Calculated properties

Within DFT (PBEsol), the (111) surface of diamond cubic Si (space group Fd-3m) (6.3 Å film, hydrogen-capped) is found to have an ionization energy of 4.88 eV.